First-principles data

Ru [P63/mmc], under a constant hydrostatic tension of 2 GPa, in tension along [2-1-10], other stresses relaxed, stress and strain counted from the hydrostatic state by DFT (r2SCAN) => minimum Ru–Ru distance at maximum stress among atoms that are neighbors in the unstrained crystal 2.6 Å, longest Ru–Ru bond length at peak stress (bonds as defined in the unstrained crystal) 3.05 Å